monoclinic Pt1 S2 Se2 Zr1 [Pm, monoclinic], two-dimensional (2D) nanosheet, 1L nanosheet by PBE+D3(BJ) → cleaving energy 0.50 J/m^2
trigonal C2 Si9 Sn1 [P3, trigonal] by LDA → electron effective mass 0.29 mₑ
rhombohedral GeSe [R3m] by PBEsol → Voigt–Reuss–Hill shear modulus 34.05 GPa, Hill-averaged Young's modulus 83.82 GPa, stiffness matrix element C11 119.5 GPa, stiffness matrix element C12 27.21 GPa, stiffness matrix element C13 33.18 GPa, stiffness matrix element C33 61.06 GPa
monoclinic Ba1 La2 O6 Zr1 [P2_1/c, monoclinic], (001) face, film 9.0 angstroms in thickness by HSE06@PBE → computed bandgap 3.97 eV